At the HSE level, α-Cs2CdI4 in P21/m shows a calculated bandgap energy of 3.77 eV.
At the r2SCAN+U level, AcMo(PO$_4$)$_2$ in P$\bar{3}$ shows a mean Bader charge on actinium atoms of 2.42 e, a mean Bader charge on molybdenum atoms of 2.12 e, a mean Bader charge on phosphorus atoms of 3.88 e and a mean Bader charge on oxygen atoms of -1.54 e.
According to r²SCAN, NiPdAs$_4$ in P2$_1$/c has a volume-normalized absorption cross section of a small nanosphere in water (400–700 nm) of 8.0 μm²/μm³ and a volume-normalized absorption cross section of a small nanosphere in water (700–1350 nm) of 2.6 μm²/μm³.
At the r2SCAN+U level, NaMgPuCl$_6$ in P$\bar{3}$1c shows a ΔE$_f$ of -2.25 eV atom⁻¹.
At the r²SCAN level, Ba$_3$Zn$_2$In$_2$Ge$_4$ in P$\bar{3}$m1 shows a solar-weighted absorptance of an optically thick sample of 53 %, a VLT (10 nm film) of 28 %, a hyperbolic spectral bandwidth Δ(ħω) of 0.00 eV and a ⟨ε$_2$^inter⟩ (800–2500 nm) of 13.
According to r²SCAN, LuMoO$_4$Cl in P$\bar{1}$ has a stiffness coefficient c$_{11}$ of 108 GPa, a stiffness coefficient c$_{12}$ of 76.6 GPa, a stiffness coefficient c$_{13}$ of 43.4 GPa, a stiffness coefficient c$_{22}$ of 140 GPa, a stiffness coefficient c$_{23}$ of 47.3 GPa and a stiffness coefficient c$_{33}$ of 112 GPa.
At the r²SCAN level, CaIrGaAl in Cmc2$_1$ shows a magnitude of e²qQ/h at the Ga site of 38.1 MHz, a position of the highest-frequency peak in the gallium NQR spectrum of 19.1 MHz, an electric field gradient V$_{zz}$ at Al of 3.76 ×10²¹ V/m², a quadrupole asymmetry parameter for aluminum of 0.03, a magnitude of e²qQ/h at the Al site of 13.3 MHz and a position of the highest-frequency peak in the aluminum NQR spectrum of 4.00 MHz.
According to r²SCAN, LaNiP in P6$_3$/mmc has an electric field gradient V$_{zz}$ at Ni of 9.29 ×10²¹ V/m², a quadrupole asymmetry parameter for nickel of 0.00, a magnitude of e²qQ/h at the Ni site of 36.4 MHz, a position of the highest-frequency peak in the nickel NQR spectrum of 18.2 MHz, an electric field gradient V$_{zz}$ at P of -1.88 ×10²¹ V/m² and a quadrupole asymmetry parameter for phosphorus of 0.00.
At the r²SCAN level, ordered AgGa$_{0.75}$Al$_{0.25}$ in C2/m shows an Ag 4d projected DOS at the Fermi level (states/eV per Ag atom) of 0.057, a Ga 4s projected DOS at the Fermi level (states/eV per Ga atom) of 0.12, a Ga 4p projected DOS at the Fermi level (states/eV per Ga atom) of 0.34 and an Al 3p projected DOS at the Fermi level (states/eV per Al atom) of 0.30.
According to r²SCAN, BaMgAg2 in R3m has an Im ε$_{inter}$ at ħω = 3 eV of 4.4 and an Im ε$_{inter}$ at ħω = 5 eV of 3.9.
According to r2SCAN+U, TlCu2ZrF8 in C2/m has a number of 4d electrons per zirconium atom in filled states of 1.5, an occupied Zr 4d band center relative to the Fermi level of -7.10 eV, a number of 2p electrons per fluorine atom in filled states of 5.6 and an occupied F 2p band center relative to the Fermi level of -5.86 eV.
According to r2SCAN+SOC, ordered Rb$_{0.4}$Li$_{0.6}$F in Ibam has a r2SCAN band gap with spin-orbit coupling of 6.33 eV.
According to r2SCAN+U, BiCoO(PO4) in P21/c has an effective mass of holes at 2° to the bc-plane normal of 9.6 mₑ, a hole mass along the b-axis of 13 mₑ and a m* of holes at 2° from the c-axis of 17 mₑ.
At the r2SCAN+U level, YMn2O5 in Pbam shows a stiffness coefficient c$_{11}$ of 207 GPa, a stiffness coefficient c$_{12}$ of 111 GPa, a stiffness coefficient c$_{13}$ of 120 GPa, a stiffness coefficient c$_{22}$ of 367 GPa, a stiffness coefficient c$_{23}$ of 118 GPa and a stiffness coefficient c$_{33}$ of 366 GPa.
According to r²SCAN, NbV$_2$W$_3$ in C2/m has a mean Bader charge on niobium atoms of 0.33 e, a mean Bader charge on vanadium atoms of 0.46 e and a mean Bader charge on tungsten atoms of -0.42 e.
According to r2SCAN+rVV10, BaGeSe$_2$ in Pmc2$_1$ has an energy spacing of the two uppermost valence bands of 0.00 eV.
According to r2SCAN+SOC, BaSrBiFeO$_6$ in F$\bar{4}$3m has a magnetic anisotropy energy density of -1.17 MJ/m³ and a magnetocrystalline anisotropy energy of -1.0 meV per magnetic atom.
According to r²SCAN, Nb3VC2P2 in P3m1 has a real part of the dielectric function at 633 nm of 0.41 and an ε″(633 nm) of 21.
At the r²SCAN level, Mg$_4$MnTa$_3$N$_8$ in R$\bar{3}$m shows a magnetization of 0.31 T and a P(E$_F$) of 36 %.
At the r2SCAN+U level, CaFeSn2O6 in P42/nmc shows a ratio of bulk to shear moduli (K/G) of 2.05, a longitudinal speed of sound of 7.11 km/s, a shear wave velocity of 3.86 km/s, a Debye sound velocity v$_D$ of 4.31 km/s, a Θ$_D$ of 563 K and a minimum lattice thermal conductivity κ$_{min}$ of 1.6 W m-1 K-1.
At the r²SCAN level, Na$_3$Cr$_3$GeSe$_8$ in R$\bar{3}$m shows a conduction-band density-of-states effective mass of 0.46 mₑ, an effective density of states in the conduction band at room temperature of 7.9e+18 per cm³, a spacing of the two lowest conduction bands in the spin channel of the CBM of 0.90 eV, a m$_h$* of 0.98 mₑ, a m$_{dh}$* of 1.9 mₑ and an effective DOS N$_v$ (T = 300 K) of 6.4e+19 per cm³.
At the r2SCAN+U level, NaLaCoWO$_6$ in P2$_1$ shows a ΔE$_f$ of -2.53 eV atom⁻¹.
At the HSE level, K$_2$Hf(BO$_3$)$_2$ in R$\bar{3}$m shows a calculated bandgap energy of 5.84 eV.
At the GW (G0W0 from HSE06) level, BaCrS2 in P4/nmm shows a calculated smallest direct gap of 1.47 eV, a calculated band gap with SOC of 1.41 eV, a quasiparticle renormalization factor Z at the VBM of 0.76 and a quasiparticle weight at the conduction band minimum of 0.74.